Relaxed structures from a DFT study of these cases:
- a regular Ge-Ge bond with added 2 F near the interface of GeO2 on Ge(001)
- a regular Ge-Ge bond near the interface of GeO2 on Ge(001)

They can include metastable forms and reference structures, such as a clean host or a free molecule. Learned potentials proposed many of the starting structures, and made any amorphous part.

A periodic cell (F2Ge124H6O63), relaxed in r2SCAN:
195
Lattice="11.3532 0 0 0 11.3532 0 0.4811 -0.3806 28.5721" pbc="T T T"
H 4.403 9.255 0.022
O 5.014 4.852 0.067
O 5.829 0.555 0.554
O 8.599 8.221 0.738
O 3.184 2.819 0.778
H 11.173 5.442 0.98
Ge 2.058 7.428 1.246
Ge 9.792 9.462 1.249
Ge 7.231 1.36 1.316
Ge 1.996 1.649 1.421
Ge 3.894 9.162 1.444
Ge 4.3 4.027 1.467
Ge 10.215 4.377 1.512
Ge 7.473 7.113 1.623
Ge 0.221 8.394 2.609
Ge 8.642 11.175 2.612
Ge 0.208 2.756 2.725
Ge 2.969 5.628 2.712
Ge 3.087 11.174 2.668
Ge 5.929 2.791 2.801
Ge 5.76 8.354 2.824
Ge 8.765 5.604 2.996
Ge 10.104 1.259 4.05
Ge 4.514 1.251 4.126
Ge 1.554 9.872 4.103
Ge 7.219 9.852 4.136
Ge 1.579 4.195 4.164
Ge 4.424 6.901 4.239
Ge 10.244 7.051 4.229
Ge 7.286 4.167 4.279
Ge 3.045 2.717 5.498
Ge 2.988 8.417 5.539
Ge 8.705 8.453 5.536
Ge 0.152 11.252 5.544
Ge 8.735 2.684 5.559
Ge 0.225 5.584 5.647
Ge 5.884 11.252 5.621
Ge 5.84 5.54 5.675
Ge 1.608 1.319 6.938
Ge 7.314 1.307 7.019
Ge 4.42 4.094 7.022
Ge 10.128 4.134 6.99
Ge 1.632 7.003 7.034
Ge 7.299 7.017 6.976
Ge 4.429 9.815 6.977
Ge 10.1 9.851 6.991
Ge 3.023 -0.099 8.377
Ge 8.71 -0.105 8.442
Ge 0.208 2.722 8.391
Ge 5.869 2.707 8.42
Ge 3.034 5.555 8.433
Ge 8.692 5.57 8.379
Ge 0.169 8.418 8.396
Ge 5.87 8.414 8.399
Ge 4.452 1.293 9.836
Ge 10.146 1.318 9.834
Ge 1.604 4.126 9.837
Ge 7.271 4.165 9.806
Ge 4.469 6.982 9.825
Ge 10.092 6.994 9.805
Ge 1.605 9.834 9.79
Ge 7.274 9.833 9.843
Ge 0.209 -0.122 11.23
Ge 8.709 2.764 11.204
Ge 11.521 5.579 11.194
Ge 3.039 8.426 11.198
Ge 5.86 -0.118 11.276
Ge 3.036 2.707 11.258
Ge 5.86 5.55 11.254
Ge 8.68 8.403 11.253
Ge 7.309 1.363 12.641
Ge 10.094 4.192 12.632
Ge 1.605 6.991 12.565
Ge 10.182 9.775 12.643
Ge 1.663 1.229 12.67
Ge 4.448 4.131 12.69
Ge 7.242 6.984 12.677
Ge 4.407 9.835 12.688
Ge 11.582 2.736 13.936
Ge 8.754 -0.115 13.992
Ge 2.971 5.597 14.011
Ge 5.87 2.707 14.123
Ge 8.677 5.603 14.091
Ge 0.326 8.426 14.063
Ge 5.752 8.358 14.093
Ge 2.973 11.138 14.212
Ge 7.235 9.873 15.308
Ge 10.059 1.494 15.363
Ge 1.578 4.138 15.394
Ge 10.234 6.974 15.416
Ge 7.184 4.251 15.524
Ge 4.485 1.222 15.552
Ge 4.166 7.075 15.567
Ge 1.299 10.014 15.714
Ge 8.923 8.685 16.532
F 11.321 1.276 16.78
Ge 3.254 2.984 16.77
Ge 8.87 3.053 16.798
Ge 11.342 5.31 16.818
Ge 5.477 5.474 16.828
Ge 5.958 -0.207 16.904
Ge 2.776 8.51 17.149
F 10.067 9.941 17.091
O 4.4 4.177 17.427
O 10.044 4.234 17.366
H 6.867 0.641 17.793
H 0.665 5.706 18.108
O 8.185 8.341 18.09
Ge 1.079 0.302 18.198
O 6.14 6.371 18.195
O 8.462 2.229 18.315
O 2.397 2.393 18.267
Ge 4.597 9.696 18.331
O 1.973 7.544 18.512
O 3.83 11.044 19.226
O 11.085 0.658 19.385
O 10.542 7.359 19.431
O 6.734 3.963 19.55
Ge 9.023 8.228 19.618
O 5.416 8.759 19.611
Ge 6.191 7.198 19.733
Ge 8.221 3.052 19.833
Ge 0.833 7.917 19.786
O 0.802 9.666 19.863
Ge 2.523 2.917 19.957
O 1.087 3.853 20.227
O 3.853 3.983 20.18
O 9.563 4.08 20.264
O 9.3 9.812 20.294
O 7.789 7.345 20.475
Ge 10.816 10.667 20.471
Ge 5.456 4.41 20.675
Ge 3.852 0.223 20.881
O 2.586 1.45 20.92
O 5.403 6.134 20.897
O 7.944 1.9 21.118
O 5.43 0.857 21.241
Ge 10.997 3.77 21.209
O 1.241 7.287 21.37
O 3.485 10.205 21.877
O 10.84 2.236 21.963
Ge 6.48 1.967 22.08
O 5.855 3.602 22.172
O 11.016 10.86 22.175
O 11.063 5.031 22.387
O 5.705 8.387 22.537
Ge 0.473 6.541 22.764
Ge 11.219 0.979 23.086
Ge 4.444 9.477 23.139
O 10.476 7.425 23.502
O 3.473 2.875 23.639
O 1.498 0.95 23.695
O 6.874 1.581 23.709
O 7.732 6.39 23.692
Ge 6.157 7.172 23.75
O 1.765 6.214 23.902
H 4.03 3.563 24.025
O 4.728 6.131 23.967
O 3.261 8.609 24.082
O 5.073 10.811 24.074
O 10.075 1.067 24.379
Ge 3.239 6.924 24.542
Ge 6.589 0.118 24.598
Ge 2.193 2.241 24.637
Ge 9.276 6.689 24.576
O 8.026 10.471 24.561
O 0.925 3.44 24.802
O 6.101 8.267 25.132
O 10.032 5.229 25.177
Ge 9.447 -0.206 25.409
O 10.62 9.847 25.454
Ge 11.266 4.262 25.96
O 8.806 7.69 25.955
O 2.873 1.561 26.095
O 6.418 0.678 26.251
O 3.165 6.707 26.277
Ge 7.159 8.024 26.488
O 1.797 10.146 26.469
H 9.117 0.366 26.76
O 10.428 2.982 26.82
O 0.51 7.683 26.811
Ge 11.605 9.404 26.815
Ge 2.704 0.138 27.084
O 0.962 5.049 27.134
O 6.462 6.606 27.219
Ge 1.787 6.597 27.383
O 6.991 9.476 27.453
O 4.244 10.75 27.461
Ge 5.979 10.934 27.527
O 8.136 4.338 27.631
Ge 9.384 3.238 28.213
O 10.837 9.866 28.328
Ge 6.974 5.414 28.405
O 1.801 0.605 28.507
O 8.631 1.669 28.537

A periodic cell (F2Ge124H6O63, charge +2), relaxed in r2SCAN:
195
Lattice="11.3532 0 0 0 11.3532 0 0.4811 -0.3806 28.5721" pbc="T T T"
H 4.384 9.261 0.032
O 4.994 4.85 0.073
O 5.793 0.559 0.556
O 8.579 8.219 0.745
O 3.16 2.82 0.791
H 11.158 5.429 0.988
Ge 2.034 7.432 1.249
Ge 9.768 9.469 1.238
Ge 7.202 1.357 1.305
Ge 1.977 1.645 1.429
Ge 4.278 4.028 1.469
Ge 10.193 4.365 1.507
Ge 3.874 9.163 1.452
Ge 7.453 7.108 1.618
Ge 0.199 8.403 2.609
Ge 8.617 11.176 2.608
Ge 0.187 2.752 2.73
Ge 2.947 5.632 2.712
Ge 3.072 11.175 2.676
Ge 5.911 2.792 2.8
Ge 5.743 8.35 2.826
Ge 8.748 5.6 2.992
Ge 4.501 1.253 4.13
Ge 10.08 1.256 4.051
Ge 1.536 9.876 4.108
Ge 7.201 9.851 4.135
Ge 1.561 4.196 4.163
Ge 4.404 6.901 4.241
Ge 10.225 7.051 4.226
Ge 7.268 4.168 4.278
Ge 3.03 2.721 5.498
Ge 2.97 8.417 5.541
Ge 8.687 8.452 5.536
Ge 8.716 2.686 5.56
Ge 0.208 5.586 5.646
Ge 0.132 11.253 5.55
Ge 5.871 11.253 5.623
Ge 5.822 5.541 5.675
Ge 1.587 1.33 6.938
Ge 7.299 1.309 7.022
Ge 4.407 4.095 7.026
Ge 10.111 4.136 6.99
Ge 1.617 7.001 7.036
Ge 7.279 7.018 6.978
Ge 4.413 9.818 6.976
Ge 10.085 9.842 6.997
Ge 3 -0.095 8.367
Ge 8.704 -0.1 8.44
Ge 0.193 2.733 8.401
Ge 5.856 2.709 8.425
Ge 3.021 5.557 8.438
Ge 8.674 5.569 8.377
Ge 0.153 8.407 8.405
Ge 5.85 8.417 8.404
Ge 4.418 1.299 9.825
Ge 10.14 1.318 9.839
Ge 7.269 4.161 9.811
Ge 4.456 6.978 9.835
Ge 10.075 6.977 9.817
Ge 1.593 9.833 9.785
Ge 7.266 9.838 9.836
Ge 1.589 4.143 9.855
Ge 0.209 -0.126 11.236
Ge 5.844 -0.101 11.245
Ge 8.713 2.763 11.214
Ge 11.493 5.572 11.238
Ge 3.017 8.432 11.203
Ge 8.668 8.401 11.25
Ge 3.018 2.715 11.268
Ge 5.855 5.545 11.254
Ge 7.269 1.375 12.61
Ge 1.584 7.016 12.596
Ge 10.14 9.811 12.645
Ge 1.628 1.242 12.687
Ge 4.433 4.141 12.688
Ge 10.107 4.141 12.691
Ge 7.245 6.98 12.669
Ge 4.433 9.822 12.658
Ge 8.674 -0.106 13.968
Ge 2.947 5.592 14.011
Ge 5.872 2.726 14.115
Ge 11.586 2.69 14.064
Ge 8.682 5.599 14.089
Ge 5.76 8.349 14.083
Ge 11.552 8.407 14.113
Ge 3.103 -0.101 14.165
Ge 7.215 9.865 15.327
Ge 9.92 1.456 15.396
Ge 1.631 4.126 15.44
Ge 7.167 4.291 15.512
Ge 10.232 6.884 15.522
Ge 4.192 7.048 15.531
Ge 1.832 9.63 15.536
Ge 4.55 1.275 15.621
Ge 8.822 8.56 16.559
Ge 3.306 3.011 16.838
Ge 8.794 3.079 16.81
Ge 5.507 5.497 16.848
F 1.175 -0.204 16.944
Ge 5.971 -0.217 16.946
Ge 11.39 5.225 16.899
F 10.29 9.893 17.07
Ge 2.949 8.357 17.326
Ge 10.85 0.317 17.414
O 10.136 4.067 17.36
O 4.417 4.252 17.494
H 6.904 0.594 17.844
O 6.203 6.541 18.094
O 2.449 2.359 18.236
H 0.653 5.587 18.219
O 8.251 8.585 18.193
O 8.405 2.236 18.32
Ge 4.652 9.738 18.448
O 1.992 7.372 18.505
O 10.764 0.469 19.137
O 3.818 11.062 19.245
O 10.546 7.262 19.346
O 6.669 4.001 19.513
O 0.833 9.566 19.629
Ge 6.19 7.184 19.735
Ge 9.064 8.144 19.697
O 5.501 8.792 19.68
Ge 0.832 7.824 19.76
Ge 2.448 2.864 19.915
Ge 8.137 3.072 19.851
O 1.004 3.825 20.087
O 3.767 3.933 20.232
O 9.493 4.096 20.244
O 7.805 7.216 20.445
Ge 10.931 10.544 20.369
O 9.431 9.641 20.499
Ge 5.372 4.392 20.657
O 5.285 6.129 20.785
Ge 3.763 0.237 20.913
O 2.465 1.424 20.916
O 7.851 1.901 21.103
Ge 10.961 3.767 21.142
O 5.317 0.944 21.243
O 1.193 7.291 21.373
O 10.845 2.184 21.803
O 3.463 10.168 21.853
O 11.379 10.892 21.978
Ge 6.407 1.993 22.107
O 5.855 3.658 22.162
O 11.08 4.99 22.348
O 5.674 8.349 22.541
Ge 0.44 6.514 22.775
Ge 11.317 0.984 22.964
Ge 4.42 9.458 23.133
O 10.425 7.394 23.467
O 1.548 1.012 23.671
O 6.827 1.596 23.721
O 3.5 2.94 23.704
O 7.696 6.381 23.703
Ge 6.125 7.163 23.787
O 1.736 6.209 23.904
O 4.696 6.121 23.988
O 5.052 10.815 24.027
H 4.037 3.635 24.105
O 3.233 8.602 24.083
O 10.069 0.969 24.151
O 7.995 10.47 24.526
Ge 6.559 0.113 24.593
Ge 9.24 6.681 24.582
Ge 3.207 6.921 24.554
Ge 2.203 2.287 24.665
O 0.903 3.453 24.808
O 6.075 8.28 25.147
O 10.02 5.225 25.156
Ge 9.451 -0.199 25.304
O 10.585 9.827 25.43
Ge 11.241 4.266 25.967
O 8.782 7.686 25.958
O 2.846 1.581 26.126
O 6.388 0.662 26.247
O 3.128 6.704 26.286
O 1.749 10.176 26.448
Ge 7.139 8.029 26.502
H 9.151 0.482 26.613
O 10.4 2.975 26.808
O 0.481 7.696 26.817
Ge 11.568 9.417 26.804
Ge 2.677 0.141 27.09
O 0.919 5.057 27.153
O 6.44 6.604 27.22
Ge 1.749 6.604 27.389
O 6.971 9.475 27.472
O 4.212 10.736 27.457
Ge 5.948 10.927 27.529
O 8.119 4.338 27.633
Ge 9.36 3.224 28.205
O 10.795 9.877 28.317
Ge 6.953 5.41 28.401
O 1.782 0.585 28.527
O 8.607 1.656 28.527

A periodic cell (F2Ge124H6O63, charge +2), relaxed in r2SCAN:
195
Lattice="11.3532 0 0 0 11.3532 0 0.4811 -0.3806 28.5721" pbc="T T T"
H 4.345 9.248 0.029
O 4.993 4.801 0.099
O 5.788 0.519 0.582
O 3.146 2.8 0.826
O 8.568 8.212 0.78
H 11.142 5.407 1.005
Ge 2.015 7.4 1.238
Ge 7.2 1.342 1.278
Ge 9.753 9.455 1.283
Ge 1.949 1.623 1.428
Ge 3.848 9.136 1.45
Ge 4.268 4.003 1.494
Ge 10.165 4.336 1.482
Ge 7.436 7.083 1.615
Ge 0.191 8.364 2.635
Ge 8.597 11.172 2.639
Ge 0.155 2.736 2.735
Ge 2.925 5.621 2.733
Ge 3.047 11.145 2.684
Ge 5.907 2.756 2.818
Ge 5.722 8.333 2.829
Ge 8.729 5.565 2.991
Ge 4.479 1.224 4.127
Ge 10.062 1.243 4.066
Ge 7.172 9.836 4.136
Ge 1.514 9.852 4.12
Ge 1.535 4.175 4.162
Ge 4.391 6.886 4.249
Ge 10.2 7.015 4.227
Ge 7.251 4.145 4.288
Ge 3.008 2.7 5.517
Ge 8.699 2.665 5.593
Ge 2.95 8.399 5.569
Ge 8.661 8.427 5.551
Ge 0.109 11.234 5.571
Ge 5.841 11.225 5.649
Ge 5.804 5.523 5.695
Ge 0.188 5.565 5.673
Ge 1.562 1.308 6.95
Ge 7.273 1.283 7.034
Ge 4.384 4.078 7.036
Ge 10.096 4.114 7.011
Ge 7.259 6.998 6.995
Ge 4.389 9.796 6.999
Ge 10.055 9.825 7
Ge 1.595 6.983 7.052
Ge 2.97 -0.113 8.402
Ge 0.173 2.707 8.441
Ge 8.661 5.554 8.414
Ge 5.827 8.391 8.443
Ge 11.481 8.402 8.43
Ge 5.829 2.689 8.452
Ge 2.998 5.536 8.47
Ge 8.674 11.221 8.477
Ge 4.388 1.281 9.842
Ge 7.243 4.144 9.825
Ge 10.067 6.972 9.833
Ge 1.564 9.818 9.815
Ge 10.115 1.284 9.862
Ge 1.572 4.121 9.881
Ge 4.425 6.962 9.866
Ge 7.236 9.809 9.871
Ge 8.68 2.74 11.24
Ge 0.191 -0.138 11.296
Ge 5.788 -0.13 11.284
Ge 3.003 2.696 11.318
Ge 5.828 5.524 11.295
Ge 11.494 5.573 11.268
Ge 2.983 8.412 11.257
Ge 8.651 8.37 11.297
Ge 7.21 1.353 12.61
Ge 1.62 1.24 12.737
Ge 4.413 4.13 12.74
Ge 10.094 4.142 12.664
Ge 1.565 7 12.662
Ge 7.215 6.95 12.707
Ge 4.363 9.823 12.711
Ge 10.126 9.771 12.674
Ge 8.636 -0.107 13.941
Ge 11.545 2.727 14.067
Ge 8.655 5.526 14.115
Ge 2.959 5.591 14.118
Ge 5.721 8.337 14.115
Ge 5.842 2.701 14.179
Ge 11.542 8.37 14.176
Ge 3.026 -0.144 14.272
Ge 10.027 1.293 15.321
Ge 7.186 9.855 15.294
Ge 1.627 4.11 15.508
Ge 10.163 6.834 15.519
Ge 7.231 4.173 15.575
Ge 4.261 7.016 15.638
Ge 4.506 1.263 15.679
Ge 1.608 9.724 15.691
F 1.543 1.341 16.508
Ge 8.789 8.558 16.541
Ge 11.586 0.113 16.723
Ge 8.895 2.856 16.799
Ge 11.34 5.206 16.942
F 10.146 9.714 16.87
Ge 3.312 3.025 16.987
Ge 5.638 5.477 16.962
Ge 5.977 11.11 16.953
O 10.085 4.032 17.308
Ge 2.936 8.374 17.326
O 4.514 4.241 17.527
H 6.934 0.571 17.819
O 8.18 8.61 18.178
O 8.414 2.124 18.332
H 0.514 5.589 18.301
O 6.307 6.445 18.285
O 11.088 0.465 18.366
O 2.579 2.562 18.511
O 2.027 7.37 18.539
Ge 4.657 9.722 18.467
O 3.925 -0.241 19.279
O 10.601 7.51 19.297
O 1.088 9.704 19.53
O 6.841 3.959 19.62
Ge 9.154 8.455 19.638
O 5.45 8.749 19.719
Ge 8.305 2.996 19.849
Ge 0.894 7.982 19.756
Ge 11.158 10.862 19.82
Ge 6.37 7.265 19.852
O 9.769 3.891 20.116
Ge 2.705 3.057 20.174
O 9.666 10.019 20.232
O 3.955 4.257 20.339
O 1.235 3.869 20.61
O 7.958 7.597 20.561
Ge 5.613 4.433 20.802
Ge 3.994 0.263 20.949
O 11.648 0.638 21.018
O 2.952 1.636 21.149
O 5.76 6.154 21.074
O 8.095 1.884 21.171
O 5.651 0.677 21.324
Ge 11.011 3.87 21.348
O 1.158 7.604 21.436
O 3.486 10.259 21.906
Ge 6.626 1.879 22.128
O 10.818 5.41 22.105
O 5.949 3.494 22.233
O 10.718 2.688 22.588
O 5.66 8.433 22.566
Ge 11.276 1.037 22.674
Ge 11.722 6.731 22.758
O 10.074 -0.072 23.224
Ge 4.399 9.508 23.187
O 3.43 2.84 23.648
O 10.4 7.571 23.59
O 1.304 0.95 23.742
O 7.673 6.405 23.681
Ge 6.084 7.163 23.728
O 7.037 1.478 23.756
O 1.665 6.266 23.84
O 4.634 6.136 23.914
H 3.94 3.547 24.063
O 3.193 8.631 24.095
O 5.01 10.829 24.161
Ge 3.153 6.934 24.505
Ge 2.112 2.236 24.611
Ge 9.204 6.716 24.579
O 7.917 10.305 24.624
Ge 6.565 0.064 24.653
Ge 9.517 -0.318 24.872
O 0.997 3.556 24.86
O 10.026 5.245 25.074
O 5.99 8.21 25.152
O 10.46 9.744 25.554
H 9.499 0.945 25.706
Ge 11.219 4.302 25.939
O 8.703 7.596 26.024
O 2.791 1.539 26.066
O 3.054 6.68 26.24
O 6.419 0.65 26.299
Ge 7.057 7.989 26.499
O 1.695 10.173 26.464
O 10.365 2.986 26.746
O 11.781 7.719 26.935
Ge 11.519 9.438 26.874
Ge 2.641 0.14 27.074
O 0.816 5.087 27.199
O 6.346 6.587 27.266
Ge 1.71 6.6 27.38
O 6.873 9.415 27.5
O 4.176 10.762 27.498
Ge 5.919 10.906 27.546
O 8.097 4.327 27.616
Ge 9.341 3.203 28.158
Ge 6.929 5.389 28.395
O 10.801 9.917 28.41
O 1.752 0.613 28.512
O 8.594 1.631 28.492

A periodic cell (F2Ge124H6O63, charge +1, net moment 1 μB), relaxed in r2SCAN:
195
Lattice="11.3532 0 0 0 11.3532 0 0.4811 -0.3806 28.5721" pbc="T T T"
H 4.346 9.26 0.039
O 4.999 4.81 0.104
O 5.791 0.535 0.582
O 3.155 2.805 0.823
O 8.576 8.215 0.781
H 11.147 5.41 1.008
Ge 7.209 1.348 1.293
Ge 2.026 7.41 1.255
Ge 9.76 9.459 1.296
Ge 1.961 1.63 1.438
Ge 4.276 4.008 1.503
Ge 10.175 4.34 1.5
Ge 3.857 9.145 1.463
Ge 7.446 7.092 1.631
Ge 0.196 8.373 2.64
Ge 8.602 11.174 2.642
Ge 0.168 2.738 2.743
Ge 2.936 5.62 2.736
Ge 3.054 11.154 2.692
Ge 5.915 2.765 2.82
Ge 5.73 8.338 2.836
Ge 8.738 5.573 3.001
Ge 4.488 1.232 4.139
Ge 10.069 1.247 4.074
Ge 7.18 9.84 4.149
Ge 1.522 9.858 4.13
Ge 1.544 4.181 4.175
Ge 10.21 7.022 4.241
Ge 7.259 4.15 4.297
Ge 4.396 6.891 4.258
Ge 3.016 2.705 5.518
Ge 8.706 2.671 5.593
Ge 2.958 8.404 5.57
Ge 8.67 8.433 5.553
Ge 0.116 11.24 5.574
Ge 5.811 5.528 5.698
Ge 0.195 5.568 5.675
Ge 5.85 11.233 5.651
Ge 1.57 1.314 6.957
Ge 7.282 1.289 7.042
Ge 4.392 4.083 7.043
Ge 10.102 4.118 7.019
Ge 7.267 7.004 7
Ge 4.397 9.802 7.006
Ge 10.064 9.829 7.009
Ge 1.603 6.988 7.058
Ge 2.978 -0.108 8.399
Ge 0.181 2.713 8.439
Ge 8.667 5.558 8.41
Ge 5.835 8.397 8.44
Ge 11.49 8.405 8.428
Ge 5.839 2.694 8.451
Ge 3.006 5.541 8.468
Ge 8.683 11.228 8.475
Ge 4.396 1.286 9.845
Ge 7.252 4.148 9.829
Ge 10.074 6.975 9.834
Ge 1.574 9.822 9.817
Ge 10.124 1.289 9.865
Ge 1.58 4.126 9.884
Ge 4.434 6.966 9.868
Ge 7.244 9.816 9.874
Ge 8.691 2.745 11.233
Ge 2.993 8.417 11.249
Ge 0.2 -0.135 11.288
Ge 5.796 -0.125 11.277
Ge 3.011 2.701 11.312
Ge 5.835 5.527 11.289
Ge 11.501 5.578 11.261
Ge 8.658 8.374 11.289
Ge 7.218 1.36 12.608
Ge 1.626 1.245 12.736
Ge 4.42 4.135 12.741
Ge 10.104 4.146 12.664
Ge 1.575 7.004 12.659
Ge 7.223 6.953 12.704
Ge 4.373 9.826 12.711
Ge 10.132 9.777 12.671
Ge 8.645 -0.099 13.927
Ge 11.555 2.729 14.056
Ge 8.66 5.53 14.1
Ge 2.965 5.596 14.105
Ge 5.731 8.341 14.106
Ge 5.852 2.706 14.169
Ge 11.549 8.376 14.162
Ge 3.034 -0.14 14.261
Ge 10.033 1.299 15.318
Ge 7.203 9.857 15.287
Ge 1.64 4.111 15.501
Ge 10.171 6.835 15.505
Ge 7.241 4.178 15.574
Ge 4.271 7.014 15.633
Ge 4.515 1.268 15.673
Ge 1.613 9.729 15.687
F 1.547 1.345 16.502
Ge 8.803 8.556 16.525
Ge 11.591 0.114 16.705
Ge 8.909 2.869 16.786
Ge 11.35 5.21 16.918
Ge 5.642 5.476 16.943
F 10.161 9.703 16.893
Ge 5.987 11.113 16.938
Ge 3.325 3.027 16.969
O 10.097 4.04 17.321
Ge 2.944 8.374 17.308
O 4.522 4.241 17.53
H 6.941 0.567 17.815
O 8.187 8.593 18.165
O 8.431 2.131 18.325
H 0.529 5.613 18.27
O 6.322 6.433 18.276
O 11.099 0.469 18.355
Ge 4.665 9.72 18.447
O 2.601 2.552 18.5
O 2.046 7.377 18.546
O 3.931 -0.248 19.274
O 10.612 7.508 19.307
O 1.094 9.709 19.537
O 6.825 3.943 19.609
Ge 9.159 8.453 19.624
O 5.457 8.748 19.705
Ge 8.301 2.999 19.836
Ge 6.377 7.264 19.832
Ge 0.907 7.985 19.752
Ge 11.159 10.865 19.804
O 9.745 3.92 20.132
Ge 2.705 3.053 20.158
O 9.666 10.021 20.215
O 3.939 4.266 20.354
O 1.222 3.85 20.583
O 7.962 7.599 20.552
Ge 5.606 4.436 20.79
Ge 3.997 0.26 20.939
O 11.645 0.637 21.011
O 2.957 1.636 21.141
O 5.765 6.156 21.06
O 8.094 1.885 21.162
O 5.652 0.674 21.327
Ge 11.008 3.873 21.339
O 1.171 7.606 21.436
O 3.491 10.262 21.908
Ge 6.627 1.883 22.12
O 10.839 5.407 22.115
O 5.948 3.498 22.223
O 10.717 2.689 22.579
O 5.671 8.439 22.571
Ge 11.28 1.039 22.665
Ge 0.385 6.734 22.757
O 10.081 -0.07 23.225
Ge 4.408 9.514 23.187
O 3.426 2.849 23.647
O 10.416 7.572 23.592
O 1.307 0.956 23.735
O 7.039 1.487 23.749
O 7.686 6.414 23.685
Ge 6.097 7.173 23.736
O 1.682 6.271 23.84
O 4.647 6.144 23.921
H 3.936 3.556 24.061
O 3.205 8.637 24.1
O 5.02 10.835 24.161
Ge 3.165 6.94 24.514
Ge 2.11 2.24 24.611
Ge 9.217 6.723 24.585
O 7.926 10.316 24.623
Ge 6.573 0.074 24.653
Ge 9.527 -0.311 24.875
O 0.992 3.556 24.863
O 10.032 5.25 25.084
O 6.004 8.216 25.16
O 10.47 9.753 25.559
H 9.51 0.955 25.705
Ge 11.225 4.308 25.952
O 8.716 7.61 26.024
O 2.795 1.543 26.063
O 3.066 6.684 26.247
O 6.43 0.659 26.298
Ge 7.071 7.996 26.509
O 1.699 10.186 26.465
O 10.37 2.995 26.759
O 11.799 7.724 26.922
Ge 11.528 9.442 26.881
Ge 2.649 0.148 27.08
O 0.832 5.095 27.201
O 6.366 6.592 27.272
Ge 1.726 6.609 27.396
O 6.888 9.429 27.499
O 4.188 10.766 27.481
O 8.106 4.333 27.631
Ge 5.93 10.917 27.55
Ge 9.349 3.209 28.178
Ge 6.939 5.396 28.414
O 10.81 9.916 28.415
O 1.764 0.621 28.517
O 8.602 1.635 28.501
